Calculated properties

compound & system & theory & remark & tr(ε_∞)/3 \\
\hline
P21/c Hf0.5Zr0.5O2 with 3.12% of the cations replaced by Co, charge-balanced by O vacancies at 1.56% site concentration & fully relaxed, single Zr16Hf15CoO63 SQS & LDA & not checked against measurements; the gap is narrow, which makes responses unsure & 5.19 \\